hexagonal La2O3 [P-3m1], F on O's site next to Hf on La's site, charge -1, spin 1/2, on the O site with 6 La at a mean 2.73 Å, about C1 symmetry, nucleus: La with 7 O at 2.30 to 2.90 Å, 3.7 Å from the atom with the most spin
functional: HSE06
remark: the cell is far too small for this state; the isotropic part lacks core polarization
¹³⁹La Fermi contact hyperfine coupling: 16.3 MHz
¹³⁹La dipolar hyperfine term A_dip (A∥ = A_iso + 2A_dip): 6.64 MHz

an O vacancy with added 2 H near the interface of amorphous HfO2 on amorphous Al2O3, 0.1 Å into the amorphous Al2O3 from interface 1
functional: r²SCAN
remark: one site in one model; a nearby site is lower; a lower state of another sort isn't counted; not checked against measurements
energy released on binding 2 free H atoms at constant charge +1: 4.48 eV